Calculated properties

* m-ZrO₂ (011) slab in vacuum (P21/c, 8 cation layers), 3 H₂O adsorbed on each surface per 38 Å² cell: r2SCAN+rVV10 (remark: not checked against measurements) mean bond length in cation layer 1 (counted from the surface, mean of both faces) 2.141 Å, mean bond length in cation layer 2 (counted from the surface, mean of both faces) 2.129 Å, mean bond length in cation layer 3 (counted from the surface, mean of both faces) 2.138 Å, mean bond length in cation layer 4 (counted from the surface, mean of both faces) 2.136 Å